Simulation summary

MS1 gives Sn4Cu4PdNi7 (Pmmm) (remark: doubtful: it includes the strain energy of another functional's geometry) a ΔE_mix vs. Pmmm Pd2CuSn and Pmmm Ni2CuSn of 13.19 meV atom⁻¹.